Relaxed structures from a DFT study of AlH3 adsorbed on Al-terminated Al3Ta(110) precovered with 17.9 Ta per nm²

They can include metastable forms and reference structures, such as a clean host or a free molecule. Learned potentials proposed many of the starting structures, and made any amorphous part.

A slab (Al67H3Ta43), relaxed in rev-vdW-DF2 with the first 48 atoms held:
113
Lattice="10.8783 0 0 -2.7196 12.8247 0 0 0 27.5" pbc="T T F"
Al 1.36 2.138 6
Al 4.079 2.138 6
Al 6.799 2.138 6
Al 9.518 2.138 6
Al -1.36 6.412 6
Al 1.36 6.412 6
Al 4.079 6.412 6
Al 6.799 6.412 6
Al -1.36 10.687 6
Al 1.36 10.687 6
Al 4.079 10.687 6
Al 6.799 10.687 6
Al 0 0 7.36
Ta 2.72 0 7.36
Al 5.439 0 7.36
Ta 8.159 0 7.36
Ta 0 4.275 7.36
Al 2.72 4.275 7.36
Ta 5.439 4.275 7.36
Al 8.159 4.275 7.36
Al 0 8.55 7.36
Ta 2.72 8.55 7.36
Al 5.439 8.55 7.36
Ta 8.159 8.55 7.36
Al 1.36 2.138 8.72
Al 4.079 2.138 8.72
Al 6.799 2.138 8.72
Al 9.518 2.138 8.72
Al -1.36 6.412 8.72
Al 1.36 6.412 8.72
Al 4.079 6.412 8.72
Al 6.799 6.412 8.72
Al -1.36 10.687 8.72
Al 1.36 10.687 8.72
Al 4.079 10.687 8.72
Al 6.799 10.687 8.72
Ta 0 0 10.079
Al 2.72 0 10.079
Ta 5.439 0 10.079
Al 8.159 0 10.079
Al 0 4.275 10.079
Ta 2.72 4.275 10.079
Al 5.439 4.275 10.079
Ta 8.159 4.275 10.079
Ta 0 8.55 10.079
Al 2.72 8.55 10.079
Ta 5.439 8.55 10.079
Al 8.159 8.55 10.079
Al -1.359 6.412 11.444
Al 1.359 6.423 11.434
Al 4.077 6.412 11.436
Al -1.36 10.677 11.43
Al 6.803 10.685 11.448
Al 1.361 2.142 11.527
Al 4.068 2.131 11.454
Al 6.799 2.137 11.457
Al 9.528 2.148 11.454
Al 6.796 6.404 11.451
Al 1.361 10.686 11.45
Al 4.083 10.693 11.454
Al 0.017 0.023 12.759
Al 5.437 0.01 12.799
Ta 8.18 0.01 12.815
Ta 0.008 4.316 12.795
Al 2.707 4.261 12.773
Ta 5.419 4.262 12.813
Al 8.161 4.268 12.795
Al 5.441 8.55 12.778
Ta 8.151 8.531 12.787
Al 0 8.553 12.776
Ta 2.727 8.565 12.792
Ta -0.003 12.787 12.769
Al 3.977 2.128 14.187
Al 6.791 2.142 14.222
Al 9.595 2.174 14.188
Al 4.095 6.441 14.167
Al 6.788 6.399 14.221
Al 9.47 6.446 14.18
Al 1.372 6.484 14.174
Al -1.404 10.623 14.168
Al 1.384 10.641 14.213
Al 6.745 10.636 14.208
Al 4.081 10.692 14.22
Al 1.343 2.161 15.136
Ta 8.089 12.713 15.423
Ta 8.115 4.258 15.515
Ta 2.748 4.424 15.465
Ta 5.412 8.499 15.489
Ta -0.041 8.551 15.509
Ta 5.461 0.051 15.566
Ta -0.017 4.508 15.619
Ta -0.015 12.632 15.571
Ta 8.136 0.089 15.722
Ta 5.454 4.249 15.705
Ta 2.723 8.538 15.703
Ta 8.109 8.532 15.7
Ta 9.879 2.121 16.939
Ta 3.68 2.151 16.926
Ta 4.213 10.605 17.03
Ta 6.751 2.121 17.099
Ta 6.838 6.299 17.073
Ta 4.047 6.379 17.057
Ta -1.369 6.497 17.087
Ta -1.339 10.525 17.09
Ta 6.891 10.807 17.067
Ta 1.363 6.549 17.153
Ta 1.37 10.788 17.158
Ta 1.343 0.76 17.696
Ta 1.334 3.503 17.728
Al 3.052 12.659 18.304
H 4.241 11.403 18.817
H 1.646 11.772 18.882
H 6.321 1.323 18.955

A slab (Al67H3Ta43), relaxed in rev-vdW-DF2 with the first 48 atoms held:
113
Lattice="10.8783 0 0 -2.7196 12.8247 0 0 0 27.5" pbc="T T F"
Al 1.36 2.138 6
Al 4.079 2.138 6
Al 6.799 2.138 6
Al 9.518 2.138 6
Al -1.36 6.412 6
Al 1.36 6.412 6
Al 4.079 6.412 6
Al 6.799 6.412 6
Al -1.36 10.687 6
Al 1.36 10.687 6
Al 4.079 10.687 6
Al 6.799 10.687 6
Al 0 0 7.36
Ta 2.72 0 7.36
Al 5.439 0 7.36
Ta 8.159 0 7.36
Ta 0 4.275 7.36
Al 2.72 4.275 7.36
Ta 5.439 4.275 7.36
Al 8.159 4.275 7.36
Al 0 8.55 7.36
Ta 2.72 8.55 7.36
Al 5.439 8.55 7.36
Ta 8.159 8.55 7.36
Al 1.36 2.138 8.72
Al 4.079 2.138 8.72
Al 6.799 2.138 8.72
Al 9.518 2.138 8.72
Al -1.36 6.412 8.72
Al 1.36 6.412 8.72
Al 4.079 6.412 8.72
Al 6.799 6.412 8.72
Al -1.36 10.687 8.72
Al 1.36 10.687 8.72
Al 4.079 10.687 8.72
Al 6.799 10.687 8.72
Ta 0 0 10.079
Al 2.72 0 10.079
Ta 5.439 0 10.079
Al 8.159 0 10.079
Al 0 4.275 10.079
Ta 2.72 4.275 10.079
Al 5.439 4.275 10.079
Ta 8.159 4.275 10.079
Ta 0 8.55 10.079
Al 2.72 8.55 10.079
Ta 5.439 8.55 10.079
Al 8.159 8.55 10.079
Al -1.358 6.415 11.435
Al 1.362 6.421 11.431
Al 4.076 6.406 11.445
Al -1.359 10.682 11.43
Al 1.359 10.686 11.444
Al 4.086 10.689 11.448
Al 6.803 10.687 11.438
Al 1.363 2.14 11.531
Al 4.069 2.134 11.47
Al 6.798 2.141 11.461
Al 9.53 2.148 11.458
Al 6.797 6.405 11.45
Al 0.018 0.03 12.769
Ta 8.175 0.009 12.808
Ta 0.007 4.318 12.781
Al 2.709 4.252 12.802
Ta 5.424 4.265 12.833
Al 8.163 4.268 12.781
Al 5.441 8.536 12.779
Ta 8.153 8.537 12.773
Al 0.003 8.557 12.768
Ta 2.729 8.56 12.787
Ta 0 12.789 12.796
Al 2.718 12.819 12.777
Al 3.977 2.123 14.235
Al 6.808 2.147 14.229
Al 9.597 2.169 14.2
Al 6.777 6.404 14.222
Al 1.387 6.495 14.163
Al 4.108 6.453 14.186
Al 9.478 6.463 14.16
Al -1.39 10.626 14.165
Al 1.396 10.648 14.192
Al 6.758 10.634 14.17
Al 4.078 10.684 14.211
Al 1.347 2.146 15.162
Ta 8.092 12.668 15.443
Ta 8.137 4.31 15.488
Ta 2.745 4.46 15.519
Ta -0.021 8.538 15.495
Ta 5.432 8.535 15.496
Ta 2.753 12.823 15.478
Ta -0.01 4.518 15.586
Ta -0.01 12.6 15.624
Ta 8.139 0.024 15.674
Ta 2.743 8.55 15.715
Ta 8.115 8.535 15.675
Ta 5.459 4.171 15.758
H 5.369 1.314 16.9
Ta 9.869 2.112 16.936
Ta 3.589 2.115 17.038
Ta 4.118 6.421 17.044
Ta 6.805 10.699 17.034
Ta 7.037 2.259 17.086
Ta 6.84 6.328 17.063
Ta -1.331 6.514 17.081
Ta -1.36 10.5 17.112
Ta 1.383 10.664 17.128
Ta 4.024 10.762 17.08
Ta 1.37 6.587 17.156
Ta 1.306 0.76 17.73
Ta 1.271 3.531 17.731
Al 5.391 0.138 18.372
H 4.044 1.244 18.748
H 6.564 1.365 18.815

A slab (Al67H3Ta43), relaxed in rev-vdW-DF2 with the first 48 atoms held:
113
Lattice="10.8783 0 0 -2.7196 12.8247 0 0 0 27.5" pbc="T T F"
Al 1.36 2.138 6
Al 4.079 2.138 6
Al 6.799 2.138 6
Al 9.518 2.138 6
Al -1.36 6.412 6
Al 1.36 6.412 6
Al 4.079 6.412 6
Al 6.799 6.412 6
Al -1.36 10.687 6
Al 1.36 10.687 6
Al 4.079 10.687 6
Al 6.799 10.687 6
Al 0 0 7.36
Ta 2.72 0 7.36
Al 5.439 0 7.36
Ta 8.159 0 7.36
Ta 0 4.275 7.36
Al 2.72 4.275 7.36
Ta 5.439 4.275 7.36
Al 8.159 4.275 7.36
Al 0 8.55 7.36
Ta 2.72 8.55 7.36
Al 5.439 8.55 7.36
Ta 8.159 8.55 7.36
Al 1.36 2.138 8.72
Al 4.079 2.138 8.72
Al 6.799 2.138 8.72
Al 9.518 2.138 8.72
Al -1.36 6.412 8.72
Al 1.36 6.412 8.72
Al 4.079 6.412 8.72
Al 6.799 6.412 8.72
Al -1.36 10.687 8.72
Al 1.36 10.687 8.72
Al 4.079 10.687 8.72
Al 6.799 10.687 8.72
Ta 0 0 10.079
Al 2.72 0 10.079
Ta 5.439 0 10.079
Al 8.159 0 10.079
Al 0 4.275 10.079
Ta 2.72 4.275 10.079
Al 5.439 4.275 10.079
Ta 8.159 4.275 10.079
Ta 0 8.55 10.079
Al 2.72 8.55 10.079
Ta 5.439 8.55 10.079
Al 8.159 8.55 10.079
Al -1.359 6.412 11.446
Al 1.359 6.42 11.427
Al 4.079 6.409 11.439
Al -1.361 10.676 11.431
Al 1.357 10.691 11.443
Al 6.802 10.687 11.445
Al 1.362 2.14 11.522
Al 4.068 2.131 11.458
Al 6.799 2.137 11.451
Al 9.529 2.145 11.451
Al 6.797 6.406 11.458
Al 4.084 10.699 11.454
Al 0.011 0.025 12.763
Al 5.432 0.011 12.81
Ta 8.178 0.012 12.818
Ta 0.013 4.312 12.78
Al 2.71 4.258 12.788
Ta 5.424 4.266 12.813
Al 8.166 4.264 12.796
Al 5.439 8.549 12.783
Ta 8.151 8.531 12.786
Al 0.004 8.55 12.772
Ta 2.73 8.569 12.757
Ta -0.014 12.788 12.783
Al 3.981 2.122 14.192
Al 6.795 2.134 14.195
Al 9.614 2.16 14.183
Al 4.113 6.45 14.184
Al 6.79 6.391 14.245
Al 9.472 6.439 14.192
Al 1.378 6.477 14.158
Al -1.391 10.623 14.171
Al 1.391 10.647 14.184
Al 6.756 10.646 14.194
Al 4.084 10.71 14.23
Al 1.366 2.143 15.146
Ta 8.109 12.693 15.437
Ta 5.472 0.072 15.544
Ta 8.112 4.213 15.516
Ta 2.753 4.445 15.496
Ta -0.028 8.532 15.502
Ta 5.434 8.54 15.504
Ta -0.023 4.479 15.597
Ta 0 12.611 15.6
Ta 8.139 0.098 15.727
Ta 5.449 4.183 15.714
Ta 2.746 8.528 15.653
Ta 8.125 8.55 15.678
Ta 3.691 2.148 16.943
Ta 9.891 2.108 16.937
Ta 6.82 6.288 17.044
Ta 6.784 2.138 17.061
Ta -1.353 6.432 17.083
Ta 4.089 6.457 17.086
Ta -1.354 10.556 17.126
Ta 1.379 10.566 17.105
Ta 4.139 10.647 17.08
Ta 6.849 10.766 17.057
Ta 1.351 6.542 17.183
Ta 1.357 0.759 17.711
Ta 1.331 3.487 17.725
Al 2.806 8.617 18.494
H -0.058 6.593 18.551
H 1.509 9.814 18.905
H 4.049 9.851 18.875
